B2GP-PLYP-D3(BJ)//ωB97X-D3(BJ) run on gas-phase EI fragmentation HCO + e⁻ → [CH]⁺ + O + 2e⁻ (remark: not checked against measurements) finished: thermochemical onset at 0 K = 19.03 eV